| compound | space group | case | method | remark | defect formation energy [eV] |
|---|---|---|---|---|---|
| Sr2Ca2Zn3 | R-3m, No. 166 | neutral zinc vacancy (V_Zn) (11-fold site), 28-site supercell, all Δμ = 0 relative to the elemental phases | DFT (PBEsol) | - | 0.65 |
| GeSi11 | Fmm2, No. 42 | neutral silicon vacancy (V_Si) (site 8 of 8), Ge-rich case, periodic cell with 36 atoms | DFT (PBEsol) | - | 3.32 |
| NaLiY2F8 | Cmcm, No. 63 | neutral lithium self-interstitial (Li_i), 24-site supercell, all Δμ = 0 relative to the elemental phases | TM | doubtful: it includes the strain energy of another functional's geometry | 1.12 |
| CaB2S4 | Cc, No. 9 | neutral boron on the sulfur site (B_S) (site 2 of 4), 42-site supercell, all Δμ = 0 relative to the elemental phases | hybrid DFT (HSE06) | - | 3.30 |
| LiCaGaF6 | P312, No. 149 | neutral fluorine self-interstitial (F_i), 27-site supercell, all Δμ = 0 relative to the elemental phases | DFT (r2SCAN) | - | 0.77 |
| In2Al6P5As3 | P3m1 | neutral P vacancy (site 3 of 5), 48-atom cell, from the pure elements | PET-OMat-S (machine-learned potential) | - | 2.02 |
| CsICl6 | R-3m, No. 166 | neutral iodine vacancy (V_I), 32-site supercell, all Δμ = 0 relative to the elemental phases | DFT (PBEsol) | doubtful: the cell's symmetry or starting geometry may have kept it from a lower structure | 5.54 |
| W3Mo13 | Amm2 | neutral Mo vacancy (site 3 of 7), 32-atom cell, Mo-rich | PET-MAD-S 1.6 (machine-learned potential) | - | 2.92 |
| Ba3CaTe4 | Cmmm, No. 65 | neutral calcium on the barium site (Ca_Ba) (site 2 of 2), 32-site supercell, all Δμ = 0 relative to the elemental phases | BEEF-vdW | doubtful: it includes the strain energy of another functional's geometry | 0.32 |
| SnGe10Si | P3m1, No. 156 | neutral tin vacancy (V_Sn), 48-site supercell, all Δμ = 0 relative to the elemental phases | DFT (PBEsol) | doubtful | 1.31 |
| InAlPSb | Pmm2, No. 25 | neutral indium vacancy (V_In) (site 1 of 3), 24-site supercell, all Δμ = 0 relative to the elemental phases | DFT (r2SCAN) | - | 1.72 |
| ZrNbSb | Pnma, No. 62 | neutral antimony vacancy (V_Sb), 24-site supercell, all Δμ = 0 relative to the elemental phases | hybrid DFT (HSE06) | doubtful: it includes the strain energy of another functional's geometry | 4.62 |